At the r2SCAN meta-GGA level, Ba<sub>2</sub>NiGe (barium nickel germanide) [R3m] shows a volume of 36.4 Å³ per atom.

At the DFT (PBEsol) level, Li<sub>2</sub>Al<sub>2</sub>Se<sub>3</sub>Te [C2] shows a formation energy of -0.95 eV per atom.